DFT results

formula, case, functional, result
the transition state of the gas-phase silylation Ni(Me-amd)2 + SiH4 → Ni(Me-amd)(SiH3) + HMe-amd, "singlet path; HMe-amd: N,N'-dimethylacetamidine, Me-amd: N,N'-dimethylacetamidinate", ωB97X-D3(BJ), incipient H–N bond distance 1.63 Å; Mayer bond order of the developing hydrogen–nitrogen bond 0.18
the reactant complex of the gas-phase silylation Ru(Me-amd)2(CO)2 + SiH2Cl2 → Ru(Me-amd)(SiHCl2)(CO)2 + HMe-amd, "singlet; HMe-amd: N,N'-dimethylacetamidine, Me-amd: N,N'-dimethylacetamidinate", ωB97X-D3(BJ), H–N distance (bond formed in the reaction) 2.49 Å; Mayer bond order (MBO) of the H–N bond created during the reaction 0.00
product complex of the gas-phase protolysis Rh(Me-amd)(CO)2 + N2H4 → Rh(NH2NH)(CO)2 + HMe-amd, "singlet; HMe-amd: N,N'-dimethylacetamidine, Me-amd: N,N'-dimethylacetamidinate", ωB97X-D3(BJ), H–N distance (bond formed in the reaction) 1.05 Å; Mayer bond order (MBO) of the H–N bond created during the reaction 0.87